Calculated properties

1. rhombohedral Ti3MoIr4 in R-3m: r²SCAN density of states within about 0.2 eV of the Fermi level 0.694 states/eV per atom
2. Cr5B3 in I4/mcm: LDA computed band gap 0.00 eV [experiment: band gap = 0 eV (metallic, no gap)]